amorphous InGaZnO4 (cooled at 3 K/ps), O atom (bonded to 1 In, 1 Ga and 1 Zn; 3.33 Å from the defect) at an O vacancy holding one H (charge -1; as H on metal; the missing O was bonded to 2 In and 1 Zn; nearest metals Zn at 1.4 Å, Ga at 1.5 Å, In at 2.4 Å, Zn at 2.9 Å and Zn at 3.5 Å); r²SCAN (remark: not checked against measurements; a learned potential made the glass; metals trap two of the electrons, and in HSE06 such forms are almost never as stable as charge +1; without the cell's charged background, about 0.2 eV higher per unit of positive charge; with the core hole its sign may differ); ΔEB(O 1s, initial state) with respect to the pristine-film O average -0.26 eV; initial-state O 1s core-level binding energy shift relative to the same atom in the defect-free structure -0.11 eV
methylated amorphous SiO2 with 2.8 Si-CH3/nm² and 1.4 OH/nm² (model of SiOCH), RuO4 adsorbed on a full inhibitor layer of pivalic acid (bound by tBuCOOH + OH* → C5H9O2* + H2O; 0.7 per nm²), A = 1.45 nm² per cell; HSE06-D3(BJ)//r2SCAN+rVV10 (remark: not checked against measurements; one patch of a glass that a learned potential made; the slab may have a lower form); molecular adsorption energy, E(surface + molecule) − E(surface) − E(molecule) -0.68 eV